DFT results

Formula, Case, Theory, Result
gaseous CuHF, name: fluorohydridocopper, ωB97X-D3(BJ), interatomic distance d(Cu-H) 1.481 Å; interatomic distance d(Cu-F) 1.763 Å; F–Cu–H angle 180 °
gas-phase ligand exchange Cu(Me-amd) + Si2H6 → CuH + CH3NC(CH3)N(CH3)SiH2SiH3, "Me-amd: N,N'-dimethylacetamidinate", ωB97X-D3(BJ), interatomic distance R(Cu-H) of the newly created bond in the first product 1.49 Å; MBO of the newly formed Cu–H bond in product 1 1.02; partial atomic charge (Hirshfeld) on Cu in product 1 0.20 e; length of the newly formed Si–N bond in the second product 1.77 Å; Mayer bond order (MBO) of the newly formed Si–N bond in the second product 1.12; Hirshfeld net atomic charge on the silicon atom at the site of reaction in the second product 0.25 e
gaseous CuHCl, name: chlorohydridocopper, ωB97X-D3(BJ), interatomic distance d(Cu-H) 1.481 Å; interatomic distance d(Cu-Cl) 2.127 Å; Cl–Cu–H angle 180 °
gaseous CuH(acac)⁻, "singlet, anion of: (acetylacetonato)hydridocopper", ωB97X-D3(BJ), center-to-ligand Cu-H separation 1.536 Å; distance from the Cu centre to the nearest ligand O atom 2.009 Å; longest centre–ligand distance r_max(Cu–O) 2.325 Å; smallest H–Cu–O bond angle 121 °; largest H–Cu–O bond angle 155 °; θ_O-Cu-O 84 °
gaseous CuH(dmap)⁻, "singlet, anion of: (1-dimethylamino-2-propoxo)hydridocopper", ωB97X-D3(BJ), center-to-ligand Cu-H separation 1.535 Å; interatomic distance d(Cu-O) 1.911 Å; interatomic distance d(Cu-N) 2.654 Å; H–Cu–N angle 111 °; H–Cu–O angle 172 °; N–Cu–O angle 77 °